DFT results

monoclinic InAl2NAs2 (Cm, No. 8), (010) slab, 3.7 Å thin film; GGA-PBEsol; conduction band minimum below the vacuum level 3.96 eV
rhombohedral Ba3Ta2O8 (R-3m, No. 166), W replacing Ta (WTa), substituted fraction x = 1/4; HSE06 hybrid DFT (remark: doubtful: it includes the strain energy of another functional's geometry); energy of substitution 4.34 eV
tetragonal CaFePN (P4/nmm, No. 129), (100) slab, 5.4 Å thin film; HSE06 hybrid DFT; DOS near EF (about ±0.2 eV) 0.130 states/eV per atom; spin polarisation in the vicinity of the Fermi level 86.51 %; max. atomic spin moment ms 2.491 Bohr magnetons
tetragonal CaMg2Cu4 (I4/mmm, No. 139), (100) slab, 16.4 Å thin film; DFT-LDA (remark: doubtful: it includes the strain energy of another functional's geometry); surface energy 1.32 J m⁻²
orthorhombic ordered Hf0.5Zr0.5Se5 (Amm2, No. 38); HSE06+D3(BJ); E_f -0.77 eV/atom
trigonal Ti3Ta3C4Si2 (P-3m1, No. 164); HSE06 hybrid DFT; DOS near EF (about ±0.4 eV) 0.279 states/eV per atom
Au2SnSb2 (R-3m), (11-20) surface, 8.2 Å film; r2SCAN meta-GGA; avg. NN distance rNN 2.735 angstrom; film thickness (nucleus to nucleus) 6.141 angstrom; shortest interatomic distance 2.691 angstrom
CdSnZn2Te4 (I-4), (100) surface, 13.0 Å film; r²SCAN+rVV10 (remark: doubtful: the cells may differ in a second way, such as a distortion that only some of them made, so their differences needn't come from the stated change); ionization potential 5.14 eV
tetragonal Y2IrIn (P4/mmm, No. 123); HSE06 hybrid DFT (remark: doubtful: it includes the strain energy of another functional's geometry); E_f -0.77 eV/atom
monoclinic SrYAuSe3 (P21/m, No. 11); GGA-PBEsol (remark: doubtful: the gap is so narrow that the bands may be inverted); effective mass of electrons 0.19 m_e
orthorhombic SnPbSe2 (Pmc21, No. 26); rev-vdW-DF2 (remark: doubtful: the cell and its end members may not have kept one structure); E_mix (ref. SnSe and PbSe, both Pnma) 16.61 meV/atom
monoclinic ZrTiSn2S8 (P2/m, No. 10), Br replacing S (BrS) (next to 2 Sn and 1 Ti), substituted fraction x = 1/16; r2SCAN meta-GGA; DOS near EF (about ±0.4 eV) 0.152 states/eV per atom
tetragonal Fr2PoCl4Br2 (I4/mmm, No. 139), neutral Br-site vacancy (VBr), 36-atom simulation cell, with respect to the elemental phases; r2SCAN meta-GGA; defect formation energy 2.00 eV
orthorhombic Zr3Ni (Cmcm, No. 63), (110) slab, 12.3 Å thin film; HSE06 hybrid DFT (remark: doubtful: it includes the strain energy of another functional's geometry); surface energy 1.90 J m⁻²
Ca10N4Se3S (P1); vdW-DF2 (remark: doubtful: it includes the strain energy of another functional's geometry); E_mix (ref. Ca5N2Se2 and Ca5N2S2, both C2/m) 1.053 meV/atom
tetragonal AuZn4Ga (P4/mmm, No. 123); GGA-PBEsol; DOS near EF (about ±0.2 eV) 0.223 states/eV per atom
rhombohedral Ti3InS6 (R-3, No. 148), Sc replacing In (ScIn), substituted fraction x = 1/4; GGA-PBEsol (remark: doubtful); DOS near EF (about ±0.4 eV) 0.511 states/eV per atom
tetragonal TiRu3RhAl3 (P4mm, No. 99); SevenNet-0 (machine-learned potential); lowest Γ-point phonon frequency excluding acoustic modes (imaginary reported as negative) 70.15 cm^-1
trigonal SrMgCu2Ga2 (P-3m1, No. 164); SG4; DOS near EF (about ±0.2 eV) 0.388 states/eV per atom
orthorhombic In5GaP5As (Pmm2, No. 25), neutral interstitial P (P(i)), 24-atom simulation cell, with respect to the elemental phases; r²SCAN+D3(BJ) (remark: doubtful: it includes the strain energy of another functional's geometry); defect formation energy 2.86 eV
Sc2TeS (P63/mmc); r2SCAN meta-GGA; calculated band gap Eg 0.00 eV
Co2Ni2InSb (P-6m2), (11-20) surface, 8.5 Å film; GGA-PBEsol (remark: not the ground state); DOS near EF (about ±0.2 eV) 1.284 states/eV per atom; spin polarisation in the vicinity of the Fermi level -56.28 %; max. atomic spin moment ms 1.446 Bohr magnetons
tetragonal ordered Ba0.75Ca0.25Mg (P4/mmm, No. 123), In replacing Mg (InMg) (9-fold site), substituted fraction x = 1/16; BEEF-vdW; DOS near EF (about ±0.4 eV) 0.941 states/eV per atom
hexagonal Hf2CoAl3 (P63/mmc, No. 194); HSE06 hybrid DFT; DOS near EF (about ±0.4 eV) 0.436 states/eV per atom; spin polarisation in the vicinity of the Fermi level 15.15 %; max. atomic spin moment ms 1.725 Bohr magnetons